DFT-PBEsol run on the 180° domain wall on (100) in polar orthorhombic (Pca21) HfO2, with the tetragonal pattern kept and the polar layers shifted by half a cell, at -3% biaxial strain across the polar axis (remark: not checked against measurements) finished: σ_DW = 593.3 mJ/m², barrier for the whole wall to move one step, with oxygen staying in its cation tetrahedron = 17.5 mJ/m², polarization jump across the domain wall, O kept within its cation tetrahedron = 127.2 μC cm⁻²
HSE06 on r2SCAN+rVV10 geometries run on (100) 180° DW in the tetragonal phase of PbTi0.583Zr0.417O3, a random 180-site arrangement, no configurational averaging (remark: not checked against measurements) finished: σ_DW = 151 mJ/m²
DFT-r2SCAN run on 180° DW on (10-10) in wurtzite-type InN, zigzag polarity-inversion boundary (IDB*), -2% strain along both axes perpendicular to the polar axis (remark: not checked against measurements; one structure has almost no gap) finished: σ_DW = 231.5 mJ/m², areal energy barrier for rigid domain-wall motion by one step = 449.3 mJ/m²
r2SCAN+rVV10 run on the 180° domain wall on (10-10) in wurtzite AlN, the zigzag inversion boundary IDB*, at +5% biaxial strain across the polar axis (remark: not checked against measurements) finished: σ_DW = 196 mJ/m², areal energy barrier for rigid domain-wall motion by one step = 298.5 mJ/m², critical field for barrierless motion of the entire domain wall at 0 K = 18 MV/cm, polarisation difference between the two domains separated by the wall = 222.1 μC cm⁻²